- hexagonal BaAgSi in P63/mmc, fixed BaCuSi cell: DFT (PBEsol) intrinsic resistivity at 300 K 37.9 μΩ·cm
- AgGaSTe in I212121: vdW-DF3-opt2 mean atomic volume 25.7 Å³/atom
- orthorhombic Ga5BAs6 in Pmm2: DFT (PBEsol) lowest optical phonon frequency at Γ (imaginary shown as negative) 57.61 cm^-1, mean phonon thermal conductivity κph at a temperature of 300 K 21.43 W/(m·K), Tr(κL)/3 at 300 K with zero isotopic mass variance 21.81 W/(m·K)
- tetragonal V4CrFe in P4/mmm, +1% biaxial strain parallel to (001): DFT (PBEsol) computed band gap 0.00 eV
- monoclinic ordered W0.5Mo0.5Te0.5SSe0.5 in Pm: rVV10 (remark: doubtful: it relaxed to a cell whose proportions differ from the given one's by over 8%) computed band gap 0.72 eV
- monoclinic MgSnSSe in C2/m: DFT-LDA computed band gap 0.91 eV
- rhombohedral LiCrSe2 in R3m: DFT-LDA (remark: doubtful: it includes the strain energy of another functional's geometry) heat of formation -0.69 eV per atom
- cubic MgHfAuZn in F-43m: PBEsol+SOC heat of formation -0.41 eV per atom
- Gd2Ni2GeSi in P-6m2: DFT (PBEsol) computed band gap 0.00 eV
- rock-salt GaN in Fm-3m, +2% uniaxial strain along [001], other dimensions held: DFT-LDA computed minimum direct band gap 2.873 eV; vs experiment: unstrained GaN (2H, P63mc): band gap = 3.44 eV (direct)
- rhombohedral ordered Cd0.25Hg0.75Te in R3m, P = 1 GPa: r2SCAN+D3(BJ)-ATM mean atomic volume 34.2 Å³/atom
- Be4ZrTi in Immm, +0.5% biaxial strain in the (001) plane: hybrid DFT (HSE06) mean atomic volume 12.5 Å³/atom
- monoclinic Mg2V2O7 in C2/m: DFT (PBEsol) lowest optical phonon frequency at Γ (imaginary shown as negative) 74.97 cm^-1, average electronic part of the relative permittivity 4.415, long-wavelength index of refraction (isotropic average) 2.101
- triclinic CsTaOBrF3 in P1: r2SCAN+D3(BJ) heat of formation -3.03 eV per atom
- rhombohedral NiSiO3 in R-3, under uniaxial strain of -0.75% in the [0001] direction: DFT (r2SCAN) lowest optical phonon frequency at Γ (imaginary shown as negative) 209.2 cm^-1
- orthorhombic Na3Ta2NbO9 in Cmmm: DFT (PBEsol) (remark: doubtful) hole effective mass mh* harmonically averaged over directions 1.611 m0
- CdCo2P2 in I4/mmm: r2SCAN+SOC N(E) within ~0.2 eV of EF 0.603 states/eV per atom
- rhombohedral ordered Mg0.2Cd0.2Zn0.6O in R3m: DFT (PBEsol) CBM effective mass 0.14 m0
- Sb2S2Se in R-3m: PET-MAD-S 1.6+D3(BJ) (machine-learned potential) (remark: without LO-TO splitting) ω_max(Γ) 282 cm^-1
- cubic ordered HfAuIn0.25Ga0.75 in P-43m: DFT (r2SCAN) (remark: without LO-TO splitting) ω_max(Γ) 192 cm^-1
- monoclinic CdHg2In3Sb3Se3 in Cm: DFT (r2SCAN) density ρ 6.220 g/cm³, average distance from each atom to its closest neighbor 2.688 angstrom, unit-cell parameter a 7.849 angstrom, lattice parameter b 13.60 angstrom, length of lattice vector c 7.756 angstrom, β angle of the conventional unit cell 109.7 degrees
- HfTiVN3 in P3m1, +1.6% biaxial strain in the (0001) plane: PBEsol+SOC computed band gap 0.00 eV
- cubic BaSrLuBiO6 in F-43m: DFT-LDA (remark: doubtful) hole effective mass mh* harmonically averaged over directions 0.879 m0
- tetragonal ordered Mg0.2Cd0.4Hg0.4Se in I-4m2, under uniaxial strain of -3.6% in the [110] direction: MACE-MPA-0 (machine-learned potential) strain energy Es 2.393 meV/atom, uniaxial tensile stress (negative in compression) -0.666 GPa